Simulation summary

With r²SCAN+rVV10, we obtain for an O atom (in HO2; bonded to O, and to Ti of the surface) of reacted O3 (split into HO2 (with H from the slab, on Ti) and O (on Ti)) on TiN(111), with a full layer of NH in the places of the next N (coverage 1.08 per nm²) (remark: an idealized termination; other products may be lower) an oxygen–oxygen bond length of 1.46 Å, an O–Ti bond length to the surface of 1.93 Å and a vertical offset Δz from the highest non-H atom of the pre-adsorption surface of 2.6 Å. With r²SCAN+rVV10, we obtain for an O atom (bonded to O) of intact adsorbed O3 on bare, unpassivated (101) surface of the anatase polymorph of TiO2 (surface coverage 0.86 nm⁻²) an oxygen–oxygen bond length of 1.23 Å and a vertical offset Δz from the highest non-H atom of the pre-adsorption surface of 2.7 Å. With RPBE at r²SCAN's lattice, we obtain for the O_i-W_Hf complex in HfZrO4 (hafnium zirconate) (Pc, #7) (polar orthorhombic phase, alternating Hf and Zr (001) planes, +2 charge state, 3-fold coordinated O site, C1 symmetry) an oxygen–oxygen bond distance in the defect centre of 1.448 Å.